DFT results

We ran LC-ωPBE-D3(BJ)/SMD//B3LYP-D4 with no outer waters on the aqueous conversion of [Cd(OH)2(H2O)3] (distorted square pyramidal, singlet) to [Cd(OH)2(H2O)2] (seesaw, singlet) (liquid water as the balancing species) (remark: not checked against measurements) and found that its standard Gibbs energy change (ΔG°, 25 °C) is -6.3 kJ/mol. When the aqueous conversion of [Ti(C6H5O3)(OH)3(H2O)] (distorted octahedral, singlet, ligand bound by 1 carbonyl O and 1 phenolic O) to [Ti(C6H5O3)(OH)3] (trigonal bipyramidal, singlet, ligand bound by 1 carbonyl O and 1 phenolic O) (balanced by liquid water; ligand, in any protonation state: maltolate) is calculated with PBE0-D3(BJ)/SMD//B3LYP-D4 with no outer waters (remark: not checked against measurements), the standard Gibbs energy change (ΔG°, 25 °C) is -5.4 kJ/mol. We ran r²SCAN-D4/SMD//B3LYP-D4 with no outer waters on the aqueous conversion of [Sc(HPO4)(H2O)5]⁺ (pentagonal bipyramidal, singlet, ligand bound by 2 phosphoryl O, protonated at phosphoryl O) to [Sc(H2PO4)(OH)(H2O)5]⁺ (capped trigonal prismatic, singlet, ligand bound by 1 phosphoryl O, protonated at phosphoryl O ×2) (balanced by liquid water; ligand, in any protonation state: phosphate) (remark: not checked against measurements) and found that its standard Gibbs energy change (ΔG°, 25 °C) is 10.2 kJ/mol. When the aqueous conversion of [Y(H3SiO4)(H2O)7]²⁺ (dodecahedral, singlet, ligand bound by 1 O, protonated at O ×3) to [Y(H3SiO4)(H2O)8]²⁺ (tricapped trigonal prismatic, singlet, ligand bound by 1 O, protonated at O ×3) (balanced by liquid water; ligand, in any protonation state: silicate) is calculated with ωB97M-V/SMD//B3LYP-D4 with no outer waters (remark: not checked against measurements), the standard Gibbs energy change (ΔG°, 25 °C) is 28.2 kJ/mol. When the aqueous conversion of [AsO2(HO2)(OH)]⁻ (tetrahedral, singlet, ligand bound by 1 O, protonated at O) to [As(HO2)(OH)5]⁻ (octahedral, singlet, ligand bound by 1 O, protonated at O) (balanced by liquid water; ligand, in any protonation state: peroxide) is calculated with r²SCAN-D4/SMD//B3LYP-D4 with no outer waters (remark: not checked against measurements), the standard Gibbs energy change (ΔG°, 25 °C) is 19.7 kJ/mol. We ran r²SCAN-D4/SMD//B3LYP-D4 with no outer waters on the aqueous conversion of [Zn(NH3)5]²⁺ (trigonal bipyramidal, singlet) to [Zn(NH3)5(H2O)]²⁺ (octahedral, singlet) (liquid water as the balancing species) (remark: not checked against measurements) and found that its standard Gibbs energy change (ΔG°, 25 °C) is 7.8 kJ/mol. When the aqueous conversion of [SnF2(OH)3(H2O)]⁻ (octahedral, singlet) to [SnF2(OH)3]⁻ (trigonal bipyramidal, singlet) (balanced by liquid water) is calculated with PBE0-D3(BJ)/SMD//B3LYP-D4 with no outer waters (remark: not checked against measurements), the standard Gibbs energy change (ΔG°, 25 °C) is -3.9 kJ/mol. When the aqueous conversion of [Co(NH3)2(OH)(H2O)3]⁺ (octahedral, quartet) to [Co(NH3)2(OH)(H2O)2]⁺ (trigonal bipyramidal, quartet) (liquid water as the balancing species) is calculated with ωB97M-V/SMD//B3LYP-D4 with no outer waters (remark: not checked against measurements), the standard Gibbs energy change (ΔG°, 25 °C) is -5.3 kJ/mol. When the aqueous conversion of [Sn(C2O4)(H2O)2] (distorted seesaw, singlet, ligand bound by 2 carboxyl O) to [Sn(C2O4)(H2O)3] (square pyramidal, singlet, ligand bound by 2 carboxyl O) (balanced by liquid water; ligand, in any protonation state: oxalate) is calculated with ωB97M-V/SMD//B3LYP-D4 with no outer waters (remark: not checked against measurements), the standard Gibbs energy change (ΔG°, 25 °C) is 7.3 kJ/mol. When the aqueous conversion of [In(C3H7NO2)(OH)(H2O)4]²⁺ (octahedral, singlet, ligand bound by 1 carboxyl O, protonated at amine N) to [In(C3H6NO2)(H2O)4]²⁺ (octahedral, singlet, ligand bound by 1 amine N and 1 carboxyl O) (balanced by liquid water; ligand, in any protonation state: β-alaninate) is calculated with PBE0-D3(BJ)/SMD//B3LYP-D4 with no outer waters (remark: not checked against measurements), the standard Gibbs energy change (ΔG°, 25 °C) is -1.2 kJ/mol. When the aqueous conversion of [VO2F2]⁻ (tetrahedral, singlet) to [VO2F2(H2O)]⁻ (trigonal bipyramidal, singlet) (liquid water as the balancing species) is calculated with ωB97M-V/SMD//B3LYP-D4 with no outer waters (remark: not checked against measurements), the standard Gibbs energy change (ΔG°, 25 °C) is 26.5 kJ/mol. We ran LC-ωPBE-D3(BJ)/SMD//B3LYP-D4 with no outer waters on the aqueous conversion of [Cu(CN)(H2O)4]⁺ (square pyramidal, doublet, ligand bound by 1 C) to [Cu(CN)(H2O)5]⁺ (octahedral, doublet, ligand bound by 1 C) (balanced by liquid water; ligand, in any protonation state: cyanide) (remark: not checked against measurements) and found that its standard Gibbs energy change (ΔG°, 25 °C) is 7.4 kJ/mol. We ran LC-ωPBE-D3(BJ)/SMD//B3LYP-D4 with no outer waters on the aqueous conversion of [MoO3(C6H4NO2)(H2O)]⁻ (distorted octahedral, singlet, ligand bound by 1 carboxyl O and 1 ring N) to [MoO3(C6H4NO2)]⁻ (trigonal bipyramidal, singlet, ligand bound by 1 carboxyl O and 1 ring N) (balanced by liquid water; ligand, in any protonation state: picolinate) (remark: not checked against measurements) and found that its standard Gibbs energy change (ΔG°, 25 °C) is -7.1 kJ/mol. When the aqueous conversion of [NbO(C3H2O4)(OH)(H2O)2] (octahedral, singlet, ligand bound by 2 carboxyl O) to [NbO(C3H3O4)(OH)2(H2O)2] (octahedral, singlet, ligand bound by 1 carboxyl O, protonated at carboxyl O) (balanced by liquid water; ligand, in any protonation state: malonate) is calculated with ωB97M-V/SMD//B3LYP-D4 with 12 explicit outer waters and a learned potential's vibrations (remark: not checked against measurements; unsure by about 10 kJ/mol), the standard Gibbs energy change (ΔG°, 25 °C) is 4.0 kJ/mol. We ran r²SCAN-D4/SMD//B3LYP-D4 with no outer waters on the aqueous conversion of [Ru(C5H8NO4)(OH)(H2O)3]⁺ (octahedral, doublet, ligand bound by 1 amine N and 1 carboxyl O, protonated at carboxyl O) to [Ru(C5H7NO4)(H2O)3]⁺ (octahedral, doublet, ligand bound by 1 amine N and 2 carboxyl O) (balanced by liquid water; ligand, in any protonation state: L-glutamate) (remark: not checked against measurements) and found that its standard Gibbs energy change (ΔG°, 25 °C) is -3.8 kJ/mol. When the aqueous conversion of [CrCl(H2O)4]⁺ (square pyramidal, quintet) to [CrCl(H2O)5]⁺ (octahedral, quintet) (liquid water as the balancing species) is calculated with PBE0-D3(BJ)/SMD//B3LYP-D4 with no outer waters (remark: not checked against measurements), the standard Gibbs energy change (ΔG°, 25 °C) is 5.7 kJ/mol. We ran r²SCAN-D4/SMD//B3LYP-D4 with no outer waters on the aqueous conversion of [WF5(OH)] (octahedral, singlet) to [WF5(OH)(H2O)] (pentagonal bipyramidal, singlet) (balanced by liquid water) (remark: not checked against measurements) and found that its standard Gibbs energy change (ΔG°, 25 °C) is 18.0 kJ/mol. We ran PBE0-D3(BJ)/SMD//B3LYP-D4 with no outer waters on the aqueous conversion of [Cu(C4H13N3)(H2O)2]²⁺ (square pyramidal, doublet, ligand bound by 3 amine N) to [Cu(C4H13N3)(H2O)]²⁺ (square planar, doublet, ligand bound by 3 amine N) (balanced by liquid water; ligand, in any protonation state: diethylenetriamine) (remark: not checked against measurements) and found that its standard Gibbs energy change (ΔG°, 25 °C) is 7.9 kJ/mol. We ran ωB97M-V/SMD//B3LYP-D4 with 12 explicit outer waters and a learned potential's vibrations on the aqueous conversion of C6H7O7⁻ (singlet, protonated at alcohol O and carboxyl O ×2) to C6H7O7⁻ (singlet, closed by a hydrogen bond from an acidic OH to another of its oxygens, protonated at alcohol O and carboxyl O ×2) (ligand, in any protonation state: citrate) (remark: not checked against measurements; unsure by about 10 kJ/mol) and found that its standard Gibbs energy change (ΔG°, 25 °C) is 0.0 kJ/mol. When the aqueous conversion of [MoO2(H2PO4)2(H2O)2] (distorted octahedral, singlet, ligand bound by 2 phosphoryl O, protonated at phosphoryl O ×4) to [MoO2(H2PO4)2(H2O)] (octahedral, singlet, ligand bound by 3 phosphoryl O, protonated at phosphoryl O ×4) (balanced by liquid water; ligand, in any protonation state: phosphate) is calculated with LC-ωPBE-D3(BJ)/SMD//B3LYP-D4 with no outer waters (remark: not checked against measurements), the standard Gibbs energy change (ΔG°, 25 °C) is 5.2 kJ/mol. We ran r²SCAN-D4/SMD//B3LYP-D4 with no outer waters on the aqueous conversion of [Ni(C2H6O7P2)(H2O)4] (octahedral, triplet, ligand bound by 2 phosphoryl O, protonated at alcohol O and phosphoryl O ×2) to [Ni(C2H6O7P2)(H2O)3] (octahedral, triplet, ligand bound by 1 alcohol OH and 2 phosphoryl O, protonated at coordinated alcohol O and phosphoryl O ×2) (balanced by liquid water; ligand, in any protonation state: 1-hydroxyethane-1,1-diphosphonate) (remark: not checked against measurements) and found that its standard Gibbs energy change (ΔG°, 25 °C) is 14.6 kJ/mol. We ran ωB97M-V/SMD//B3LYP-D4 with no outer waters on the aqueous conversion of [Ru(C5H8NO4)(OH)(H2O)3]⁺ (octahedral, doublet, ligand bound by 1 amine N and 1 carboxyl O, protonated at carboxyl O) to [Ru(C5H8NO4)(OH)(H2O)2]⁺ (octahedral, doublet, ligand bound by 1 amine N and 2 carboxyl O, protonated at carboxyl O) (balanced by liquid water; ligand, in any protonation state: L-glutamate) (remark: not checked against measurements) and found that its standard Gibbs energy change (ΔG°, 25 °C) is 5.3 kJ/mol. We ran ωB97M-V/SMD//B3LYP-D4 with 12 explicit outer waters and a learned potential's vibrations on the aqueous conversion of [Fe(C3H2O4)(H2O)4]⁺ (octahedral, sextet, ligand bound by 2 carboxyl O) to [Fe(C3H3O4)(OH)(H2O)4]⁺ (octahedral, sextet, ligand bound by 1 carboxyl O, protonated at carboxyl O) (balanced by liquid water; ligand, in any protonation state: malonate) (remark: not checked against measurements; unsure by about 10 kJ/mol) and found that its standard Gibbs energy change (ΔG°, 25 °C) is 31.0 kJ/mol. When the aqueous conversion of [Si(C6H4O2)3]²⁻ (octahedral, singlet, ligand bound by 6 phenolic O) to [Si(C6H4O2)2(C6H5O2)(OH)]²⁻ (octahedral, singlet, ligand bound by 5 phenolic O, protonated at phenolic O) (balanced by liquid water; ligand, in any protonation state: catecholate) is calculated with ωB97M-V/SMD//B3LYP-D4 with no outer waters (remark: not checked against measurements), the standard Gibbs energy change (ΔG°, 25 °C) is 30.8 kJ/mol.